First-principles data

When a surface Ir atom (bonded to H and 9 Ir, and to Si of the adsorbate; 0.2 Å above the adsorbate-free surface's top heavy atom; one of 5 alike) beside reacted trisilylamine (split into H3NSi3 (on Ir) and 6 × H (on Ir)) on bare Ir(111) (coverage 0.98 per nm²) is calculated with PBEsol ΔSCF on r2SCAN+rVV10 geometries (remark: its lab check passed, but had no case like this; other products may be lower), the Ir 4f7/2 binding energy (referenced to the Fermi level, calibrated to one measured line) is 60.75 eV and the Ir 4f7/2 CLS relative to the substrate component is -0.06 eV.